Computed values

formula, space group, system, functional, remark, theoretical smallest direct gap [eV]
Ti4SeS7, -, "two-dimensional crystal, uniaxial ε = +1.5% along the shortest lattice translation", HSEsol, "doubtful: the cells may differ in a second way, such as a distortion that only some of them made, so their differences needn't come from the stated change", 0.533
GaAlB2N4, "P-6m2, #187", under 2 GPa pressure, PBE0@PBE, -, 4.780